{"compound": "Au2PdCu3", "space_group": "P4/mmm", "method": "DFT-LDA", "density of states within about 0.4 eV of the Fermi level [states/eV per atom]": 0.305}
{"compound": "CrAl7", "space_group": "Fm-3m", "system": "point defect He_{i}⁰, 32-atom simulation cell", "method": "HSE06 hybrid DFT", "density of states within about 0.4 eV of the Fermi level [states/eV per atom]": 0.330, "spin polarisation near the Fermi level [%]": -7.21, "net spin moment of the cell [μB]": 13.04, "largest spin moment on one atom [μB]": 3.649}
{"compound": "La2Ni3Zn5", "space_group": "P-4m2", "system": "neutral Ni interstitial, 30-atom cell", "method": "HISS", "density of states within about 0.4 eV of the Fermi level [states/eV per atom]": 0.384}
{"compound": "B2 VRu", "system": "point defect K_{V}, on 1 of 16 sublattice sites", "method": "DFT (PBEsol)", "density of states within about 0.4 eV of the Fermi level [states/eV per atom]": 1.309}
{"compound": "Sc6PtBi2", "space_group": "P31m", "system": "point defect Pt_{Bi}⁰, 27-atom simulation cell", "method": "DFT (PBEsol)", "density of states within about 0.4 eV of the Fermi level [states/eV per atom]": 1.159}
{"compound": "FeAl5", "space_group": "I4/mcm", "system": "point defect V_{Al}⁰ (2-fold site), 24-atom simulation cell", "method": "PBEsol+SOC", "density of states within about 0.4 eV of the Fermi level [states/eV per atom]": 0.620, "net spin moment of the cell [μB]": 1.819, "largest spin moment on one atom [μB]": 0.704, "largest orbital moment on one atom, in size [μB]": 0.047}
{"compound": "MgPt2Zn2Ga2", "space_group": "R-3m", "method": "HSE12s", "density of states within about 0.4 eV of the Fermi level [states/eV per atom]": 0.217}
{"compound": "Ba3Cu4Sb4", "space_group": "P-1", "method": "DFT (PBEsol)", "density of states within about 0.4 eV of the Fermi level [states/eV per atom]": 0.272}
{"compound": "VRh3", "space_group": "Pm-3m", "system": "point defect Sn_{V}, on 1 of 8 sublattice sites", "method": "HSE06 hybrid DFT", "density of states within about 0.4 eV of the Fermi level [states/eV per atom]": 0.422}
{"compound": "layered perovskite Sr2RuO4", "space_group": "I4/mmm", "system": "point defect K_{Sr}, on 1 of 10 sublattice sites", "method": "HSEsol", "density of states within about 0.4 eV of the Fermi level [states/eV per atom]": 0.341}
{"compound": "LaRh6Sn4", "space_group": "P-6m2", "system": "point defect Ir_{Rh} (12-fold site), on 1 of 18 sublattice sites", "method": "r2SCAN+SOC", "density of states within about 0.4 eV of the Fermi level [states/eV per atom]": 0.464}
{"compound": "Ni2Ag2In5Bi", "space_group": "P3m1", "system": "Ga substituting for In (6-fold site), 1 in 15", "method": "HSE06 hybrid DFT", "density of states within about 0.4 eV of the Fermi level [states/eV per atom]": 0.342}
{"compound": "Sc6ZrS8", "space_group": "Fm-3m", "system": "point defect Cl_{S} (6-fold site), on 1 of 32 sublattice sites", "method": "r2SCAN+D3(BJ)+SOC", "density of states within about 0.4 eV of the Fermi level [states/eV per atom]": 0.489}
{"compound": "Ba2Pd6BAs", "space_group": "R-3m", "system": "point defect F_{B}, on 1 of 4 sublattice sites", "method": "DFT (PBEsol)", "density of states within about 0.4 eV of the Fermi level [states/eV per atom]": 0.476}
{"compound": "Ag2GeTe3", "space_group": "Cm", "system": "neutral Ag-on-Ge antisite, 30-atom cell", "method": "DFT-LDA", "density of states within about 0.4 eV of the Fermi level [states/eV per atom]": 0.390}
{"compound": "Ag5Al", "space_group": "Pmmn", "system": "point defect Ge_{Al}, on 1 of 4 sublattice sites", "method": "r2SCAN meta-GGA", "density of states within about 0.4 eV of the Fermi level [states/eV per atom]": 0.280}